{"compound": "trigonal W2MoSe6", "space_group": "P3m1, trigonal", "method": "r2SCAN+rVV10 shifted to the HSE06 gap", "refractive index perpendicular to the c axis at 589 nm": 4.67, "refractive index nc at 589 nm": 3.19}